{"compound": "In2Ga3P4Sb", "space_group": "P1", "system": "neutral In vacancy (site 1 of 2), 30-atom cell, from the pure elements", "method": "BEEF-vdW", "remark": "doubtful: it includes the strain energy of another functional's geometry", "formation energy E_f [eV]": 2.9}
{"compound": "Hf2Ti2CN3", "space_group": "R3m", "system": "neutral Ti vacancy (next to 3 C and 3 N), 32-atom supercell, referenced to the pure elements", "method": "DFT (r2SCAN)", "formation energy E_f [eV]": 5.3}
{"compound": "CaLa2Zn", "space_group": "P4mm", "system": "neutral La vacancy (13-fold site), 32-atom supercell, referenced to the pure elements", "method": "r2SCAN+D3(BJ)-ATM+SOC", "remark": "doubtful: it includes the strain energy of another functional's geometry", "formation energy E_f [eV]": 1.8}
{"compound": "NaAsS2", "space_group": "Cc", "system": "neutral As-on-Na antisite defect, 32-atom supercell, referenced to the pure elements", "method": "vdW-DF-cx", "remark": "doubtful: it includes the strain energy of another functional's geometry", "formation energy E_f [eV]": 3.2}
{"compound": "Zr4Ti3N7", "space_group": "P-1", "system": "neutral Zr vacancy (site 1 of 2), 28-atom supercell, referenced to the pure elements", "method": "DFT (r2SCAN)", "formation energy E_f [eV]": 2.7}
{"compound": "Ba2Pd3AuSn4", "space_group": "P-4m2", "system": "neutral B interstitial defect, 30-atom supercell, referenced to the pure elements", "method": "PET-OMat-S (machine-learned potential)", "formation energy E_f [eV]": 2.2}
{"compound": "Al4HfZr2C6", "space_group": "R3m", "system": "neutral C vacancy (site 4 of 6), 52-atom supercell, referenced to the pure elements", "method": "MACE-MPA-0 (machine-learned potential)", "formation energy E_f [eV]": 1.2}
{"compound": "Zr2TiMnS6", "space_group": "R3", "system": "neutral S vacancy (site 2 of 2), 30-atom supercell, referenced to the pure elements", "method": "PET-OMat-S (machine-learned potential)", "formation energy E_f [eV]": 2.9}
{"compound": "Zr2PbO2", "space_group": "I4/mmm", "system": "neutral Pb vacancy, 25-atom cell, from the pure elements", "method": "DFT (r2SCAN)", "formation energy E_f [eV]": 1.6}
{"compound": "Cs2BaSn2Te4", "space_group": "C2/m", "system": "neutral Sn-on-Te antisite (7-fold site), 27-atom cell, from the pure elements", "method": "r2SCAN+D3(BJ)-ATM", "formation energy E_f [eV]": 2.9}
{"compound": "palladium sulfide", "space_group": "P-3m1", "system": "neutral Pd vacancy, Pd-rich chemical potentials, 36 atoms per supercell, biaxial ε_∥ = +2% in (0001)", "method": "DFT (PBEsol)", "formation energy E_f [eV]": 0.3}
{"compound": "GeAl2O4", "space_group": "Ama2", "system": "neutral O vacancy (site 3 of 3), 42-atom supercell, referenced to the pure elements", "method": "DFT (r2SCAN)", "formation energy E_f [eV]": 6.3}
{"compound": "TiNbGaC", "space_group": "P-3m1", "system": "neutral Ga vacancy, 32-atom supercell, referenced to the pure elements", "method": "PET-OMat-S (machine-learned potential)", "formation energy E_f [eV]": 2.7}
{"compound": "Rh4Sn3Sb", "space_group": "Pm", "system": "neutral Sb vacancy, 32-atom supercell, referenced to the pure elements", "method": "hybrid DFT (HSE06)", "remark": "doubtful: it includes the strain energy of another functional's geometry", "formation energy E_f [eV]": 4.2}
{"compound": "Y4Rh3Pd", "space_group": "P4/mmm", "system": "neutral Rh vacancy (site 1 of 3), 32-atom supercell, referenced to the pure elements", "method": "PET-OMat-S (machine-learned potential)", "formation energy E_f [eV]": 1.5}
{"compound": "CaAgAl6", "space_group": "P4/mmm", "system": "neutral Al vacancy (4-fold site), 32-atom supercell, referenced to the pure elements", "method": "r2SCAN-L", "remark": "doubtful: it includes the strain energy of another functional's geometry", "formation energy E_f [eV]": 1.0}
{"compound": "Ti3VC2P2", "space_group": "P3m1", "system": "neutral C vacancy (next to 6 Ti), 32-atom supercell, referenced to the pure elements", "method": "r2SCAN+D3(BJ)", "formation energy E_f [eV]": 2.8}
{"compound": "LaAg6Al2", "space_group": "P4/mmm", "system": "neutral La vacancy, 36-atom cell, from the pure elements", "method": "SCAN", "remark": "doubtful: it includes the strain energy of another functional's geometry", "formation energy E_f [eV]": 4.4}
{"compound": "ordered V7W0.5Mo0.5", "space_group": "Cmmm", "system": "neutral vanadium vacancy (site 5 of 6), 32-atom supercell, referenced to the pure elements", "method": "OFR2", "remark": "doubtful: it includes the strain energy of another functional's geometry", "formation energy E_f [eV]": 3.1}
{"compound": "Pd2Ag5", "space_group": "C2/m", "system": "neutral Ag vacancy (site 3 of 3), Ag-rich environment, 28 atoms per supercell", "method": "DFT (r2SCAN)", "formation energy E_f [eV]": 1.1}
{"compound": "NbMo6", "space_group": "R-3", "system": "neutral Nb vacancy, 35-atom cell, Nb-rich", "method": "DFT (PBEsol)", "formation energy E_f [eV]": 3.6}
{"compound": "Ta2W2Se7Te", "space_group": "Pm", "system": "neutral Te-on-Ta antisite (next to 6 Se), 24-atom cell, from the pure elements", "method": "PET-OMAD-S (machine-learned potential)", "remark": "doubtful: it includes the strain energy of another functional's geometry", "formation energy E_f [eV]": 4.7}
{"compound": "PdNiAuIn", "space_group": "Pmmm", "system": "neutral Au vacancy, 32-atom cell, from the pure elements", "method": "r2SCAN+rVV10", "formation energy E_f [eV]": 1.6}
{"compound": "Mn6CN2", "space_group": "P-31m", "system": "neutral native N interstitial, 27-atom supercell, referenced to the pure elements", "method": "OFR2", "remark": "doubtful: it includes the strain energy of another functional's geometry", "formation energy E_f [eV]": -0.1}
{"compound": "Mg2BrI3", "space_group": "Pm", "system": "neutral I vacancy (site 3 of 3), 24-atom cell, from the pure elements", "method": "MACE-MPA-0+D3(BJ) (machine-learned potential)", "formation energy E_f [eV]": 2.6}
{"compound": "Ga6AlP4As3", "space_group": "Imm2", "system": "neutral As-on-Ga antisite defect (site 2 of 6), 28-atom supercell, referenced to the pure elements", "method": "SevenNet-0 (machine-learned potential)", "formation energy E_f [eV]": 1.3}
{"compound": "Li2TaO3", "space_group": "C2/m", "system": "neutral Ta vacancy, 36-atom supercell, referenced to the pure elements", "method": "TM", "remark": "doubtful: it includes the strain energy of another functional's geometry", "formation energy E_f [eV]": -0.8}
{"compound": "ZrSn3S5Se3", "space_group": "P3m1", "system": "neutral S vacancy (site 4 of 5), 36-atom supercell, referenced to the pure elements", "method": "r2SCAN+D3(BJ)", "formation energy E_f [eV]": 1.8}
{"compound": "Hf2Cr3Al", "space_group": "R-3m", "system": "neutral Al-on-Hf antisite defect, 24-atom supercell, referenced to the pure elements", "method": "DFT (PBEsol)", "formation energy E_f [eV]": 0.5}
{"compound": "La6BiAs3Te2", "space_group": "P-1", "system": "neutral As vacancy (site 1 of 2), 36-atom supercell, referenced to the pure elements", "method": "DFT-LDA", "remark": "doubtful: it includes the strain energy of another functional's geometry", "formation energy E_f [eV]": 4.0}
{"compound": "InGa5As3Sb3", "space_group": "Pmm2", "system": "neutral Ga vacancy (site 5 of 5), 24-atom supercell, referenced to the pure elements", "method": "DFT (r2SCAN)", "formation energy E_f [eV]": 3.5}
{"compound": "ScRhGa5", "space_group": "P4/mmm", "system": "neutral Ga vacancy (12-fold site), 28-atom supercell, referenced to the pure elements", "method": "DFT (r2SCAN)", "formation energy E_f [eV]": 1.1}